According to PBEsol, (Ca, Ge)-codoped w-AlN with Ca on 4.17% and Ge on 4.17% of cation sites (zero external stress, single Al44Ca2Ge2N48 SQS cell, concerted ferroelectric switching via layered hexagonal geometry) (remark: the same calculation in r2SCAN+rVV10 missed its lab check; real films switch at far lower fields) has a forward-switching intrinsic Ec, from the steepest gradient of the energy–polarization path of 28.3 MV/cm and an intrinsic Ec from the steepest slope of the path (backward) of 28.7 MV/cm.